Simulation summary

[r2SCAN+rVV10] SmCaNaBr6 in P-31c, No. 163: me* = 1.70 m₀